Simulation summary

r2SCAN run on AlNTi2 in P63/mmc, hexagonal, V_Al–F complex, fluorine with 3 Ti in its first coordination shell finished: d_min(F-Ti) = 2.06 Å, off-centre distance of fluorine from the closest ideal aluminum site (vacated) = 1.14 Å